Computed values

We ran r2SCAN meta-GGA on ordered Sn0.5Ge0.5Se (Cm, no. 8) and found that its theoretical Kane energy EP of the lowest direct interband transition is 1.12 eV. When GeAs2Te4 (R-3m, no. 166) is calculated with r2SCAN meta-GGA, the theoretical Kane energy EP of the lowest direct interband transition is 5.62 eV and the theoretical absorption onset offset E_onset − Eg is 0.18 eV. When CaMgSi (P4/nmm, no. 129) is calculated with r2SCAN meta-GGA, the theoretical Kane energy EP of the lowest direct interband transition is 0.00 eV. We ran r²SCAN+rVV10 on Mg2SBr2 (P-3m1, no. 164) and found that its theoretical Kane energy EP of the lowest direct interband transition is 10.20 eV. When Si2As6O7 (R-3, no. 148) is calculated with r2SCAN meta-GGA, the theoretical Kane energy EP of the lowest direct interband transition is 0.00 eV. We ran r2SCAN meta-GGA on InAlSiS4 (I222, no. 23) and found that its theoretical Kane energy EP of the lowest direct interband transition is 0.68 eV. When ScCl2F (Immm, no. 71) is calculated with r²SCAN+rVV10, the theoretical Kane energy EP of the lowest direct interband transition is 0.47 eV. When orthorhombic KCdF3 (Pnma) is calculated with r2SCAN meta-GGA, the theoretical Kane energy EP of the lowest direct interband transition is 0.00 eV. We ran r2SCAN meta-GGA on Ba5Hf3Sb2O15 (Cmcm, no. 63) and found that its theoretical Kane energy EP of the lowest direct interband transition is 0.01 eV. We ran r2SCAN meta-GGA on hexagonal Rb3Sb (P6_3/mmc, no. 194) and found that its theoretical Kane energy EP of the lowest direct interband transition is 1.30 eV and its theoretical absorption onset offset E_onset − Eg is 0.27 eV. When TiOBr2 (Imm2) (gap: HSE06, wavelength: 589, thickness: 500) is calculated with r2SCAN meta-GGA, the theoretical Kane energy EP of the lowest direct interband transition is 0.02 eV. When CsGeSiH (P3m1, no. 156) is calculated with r2SCAN meta-GGA, the theoretical Kane energy EP of the lowest direct interband transition is 11.51 eV and the theoretical absorption onset offset E_onset − Eg is 0.02 eV. When SrSnS2 (Pm) is calculated with r2SCAN meta-GGA, the theoretical Kane energy EP of the lowest direct interband transition is 1.82 eV and the theoretical absorption onset offset E_onset − Eg is 0.28 eV. When CuMgF5 (C2/c, no. 15) is calculated with r2SCAN meta-GGA, the theoretical Kane energy EP of the lowest direct interband transition is 0.00 eV. When YPtSb (F-43m) is calculated with r²SCAN+rVV10, the theoretical Kane energy EP of the lowest direct interband transition is 9.04 eV and the theoretical absorption onset offset E_onset − Eg is 0.12 eV. When Sc2MoO6 (P-31m) is calculated with r²SCAN+rVV10, the theoretical Kane energy EP of the lowest direct interband transition is 0.84 eV. We ran r2SCAN meta-GGA on CaAl2Se4 (Cccm, no. 66) and found that its theoretical Kane energy EP of the lowest direct interband transition is 0.18 eV. When NbOI3 (C2, no. 5) is calculated with r2SCAN meta-GGA, the theoretical Kane energy EP of the lowest direct interband transition is 0.01 eV. We ran r²SCAN+rVV10 on KCdSb (P6_3/mmc, no. 194) and found that its theoretical Kane energy EP of the lowest direct interband transition is 11.13 eV. When MgHgO2 (R-3m) is calculated with r²SCAN+rVV10, the theoretical Kane energy EP of the lowest direct interband transition is 0.03 eV. When Ba2Cu2HgO4 (C2/m) is calculated with r2SCAN meta-GGA, the theoretical Kane energy EP of the lowest direct interband transition is 0.44 eV. When Rb2NiCl6 (I4/mmm) is calculated with r²SCAN+rVV10, the theoretical Kane energy EP of the lowest direct interband transition is 3.05 eV and the theoretical absorption onset offset E_onset − Eg is 0.08 eV. When SnSbSe2Cl (R3m, no. 160) is calculated with r²SCAN+rVV10, the theoretical Kane energy EP of the lowest direct interband transition is 0.97 eV. We ran r2SCAN meta-GGA on K2NiF4-type Ba2PbO4 and found that its theoretical Kane energy EP of the lowest direct interband transition is 0.76 eV. When Ge6SiAs4 (Cm, no. 8) is calculated with r²SCAN+rVV10, the theoretical Kane energy EP of the lowest direct interband transition is 0.64 eV. We ran r2SCAN meta-GGA on KSnGeH (P3m1) and found that its theoretical Kane energy EP of the lowest direct interband transition is 11.56 eV and its theoretical absorption onset offset E_onset − Eg is 0.04 eV. We ran r²SCAN+rVV10 on Ti2O3(C2O4) (C2/m, no. 12) (gap: HSE06, wavelength: 589, thickness: 500) and found that its theoretical Kane energy EP of the lowest direct interband transition is 0.11 eV. When K2BaSiTe4 (I-42m) is calculated with r²SCAN+rVV10, the theoretical Kane energy EP of the lowest direct interband transition is 0.00 eV and the theoretical absorption onset offset E_onset − Eg is 1.04 eV. When KSi2P3 (C2/c, no. 15) is calculated with r²SCAN+rVV10, the theoretical Kane energy EP of the lowest direct interband transition is 0.00 eV. We ran r2SCAN meta-GGA on Ba2UO2Br2F4 (C2/m) and found that its theoretical Kane energy EP of the lowest direct interband transition is 0.00 eV. We ran r2SCAN meta-GGA on SrGaSnH (P3m1, no. 156) and found that its theoretical Kane energy EP of the lowest direct interband transition is 14.14 eV. When Cs5SiP3 (Pnma, no. 62) is calculated with r²SCAN+rVV10, the theoretical Kane energy EP of the lowest direct interband transition is 0.05 eV.